Computed values

Q: What does r²SCAN give for the (201) facet of Sc2Hf3Pt3Cu2Sn5 (C2) (remark: may be polar)?
A: The specific surface energy is 1.75 J m-2.

Q: What does r²SCAN give for the (01-13) facet of BaCa2O3 (P-3m1)?
A: The specific surface energy is 0.65 J m-2.

Q: What does r²SCAN give for the (301) facet of Na2GaAlO4 (I-4)?
A: The specific surface energy is 1.47 J m-2.

Task: estimate the r2SCAN+rVV10 result for the (001) facet of NaGdAu14Se16 (C2/m).
Answer: specific surface energy 0.27 J m-2

Task: estimate the r²SCAN result for the (001) facet of CaCo2Si2 (I4/mmm) (another cut, no spin).
Answer: specific surface energy 1.44 J m-2

Task: estimate the r²SCAN result for the (001) surface of LiAl5Te8 (P-42m).
Answer: specific surface energy 0.21 J m-2

Q: What does r2SCAN+rVV10 give for the (101) facet of LaZnPO (P4/nmm)?
A: The specific surface energy is 1.08 J m-2.

Task: estimate the r²SCAN result for the (131) facet of Ag2Zr(SeO3)2F2 (Cmce).
Answer: specific surface energy 0.44 J m-2

Q: What does r²SCAN give for the (0001) facet of VWMnFe3Al2 (R3m) (no spin)?
A: The specific surface energy is 3.74 J m-2.

Q: What does r²SCAN give for the (01-12) facet of Li3La(CN2)3 (R3c) (remark: perhaps lowered by a distortion)?
A: The specific surface energy is 0.46 J m-2.

Q: What does r²SCAN give for the (3-11) surface of In14AlSb3As12 (P1)?
A: The specific surface energy is 0.55 J m-2.

Q: What does r²SCAN give for the (001) facet of Cu24Al7Sn (Imm2)?
A: The specific surface energy is 1.37 J m-2.

Task: estimate the r²SCAN result for the (110) facet of ScTi2N3 (P4/nmm).
Answer: specific surface energy 1.33 J m-2

Q: What does r2SCAN+rVV10 give for the (10-10) surface of wurtzite AlP (P63mc)?
A: The specific surface energy is 1.04 J m-2.

Q: What does r²SCAN give for the (010) facet of Ta4Ni3Os3Rh2 (Pm) (no spin)?
A: The specific surface energy is 2.76 J m-2.

Task: estimate the r²SCAN result for the (010) facet of wurtz-kesterite Li2ZnSnS4.
Answer: specific surface energy 0.36 J m-2

Q: What does r²SCAN give for the (102) facet of ZnBeScAlO5 (Pc)?
A: The specific surface energy is 1.37 J m-2.

Q: What does r²SCAN give for the (110) surface of Ir3Ge7 (Im-3m)?
A: The specific surface energy is 1.16 J m-2.

Q: What does r²SCAN give for the (111) facet of Rb17CuC18O18N18 (C2)?
A: The specific surface energy is 0.23 J m-2.

Task: estimate the r²SCAN result for the (211) facet of Cd16PdTe16 (I-43m) (remark: may be polar).
Answer: specific surface energy 0.41 J m-2

Task: estimate the r²SCAN result for the (01-11) facet of (NH4)6K3Mg7Ru2F27 (P-3) (remark: perhaps lowered by a distortion).
Answer: specific surface energy 0.89 J m-2

Task: estimate the r2SCAN+rVV10 result for the (120) facet of InAlP2 (Pna2_1).
Answer: specific surface energy 0.89 J m-2

Q: What does r2SCAN+rVV10 give for the (110) facet of AgCuGaAlS4 (I-4)?
A: The specific surface energy is 0.97 J m-2.

Q: What does r2SCAN+rVV10 give for the (011) facet of LiCl·H2O (Pmma)?
A: The specific surface energy is 0.32 J m-2.

Task: estimate the r2SCAN+rVV10 result for the (011) facet of Rb5Gd2Sc3O10 (Cmcm).
Answer: specific surface energy 0.90 J m-2

Task: estimate the r²SCAN result for the (100) facet of Co2OsGe2As4 (P2_1/c) (no spin).
Answer: specific surface energy 1.23 J m-2

Task: estimate the r2SCAN+rVV10 result for the (001) facet of BaBe2As2 (I4/mcm).
Answer: specific surface energy 0.68 J m-2

Task: estimate the r²SCAN result for the (001) facet of Re3Ni2Ir (Pmma) (no spin).
Answer: specific surface energy 2.80 J m-2

Task: estimate the r²SCAN result for the (0001) surface of Ni4AsTe7 (P3m1) (no spin).
Answer: specific surface energy 0.13 J m-2

Task: estimate the r2SCAN+rVV10 result for the (001) facet of Cu2MgSiTe3S (Cm) (remark: may be polar).
Answer: specific surface energy 0.78 J m-2

Task: estimate the r²SCAN result for the (001) facet of Zr6ON2 (Pnnm).
Answer: specific surface energy 1.94 J m-2

Task: estimate the r²SCAN result for the (031) facet of Ca5LaGe3 (Imm2).
Answer: specific surface energy 0.57 J m-2